Calculated properties

Within SOGGA, Ag2ScSn (P4/mmm) is found to have a wavenumber of the lowest-lying optical phonon at the Brillouin zone centre (negative if imaginary) of 88.07 cm-1.

Within GFN1-xTB (tight binding), SnGe6Si (I-4) is found to have a wavenumber of the lowest-lying optical phonon at the Brillouin zone centre (negative if imaginary) of 55.68 cm-1.